1. ZrCu2TeS2 in C2/m: r²SCAN elastic constant (C44) 16.2 GPa, elastic constant (C55) 19.2 GPa, elastic constant (C66) 19.1 GPa, elastic constant (C15) 15.9 GPa, elastic constant (C25) 7.7 GPa, elastic constant (C35) 8.6 GPa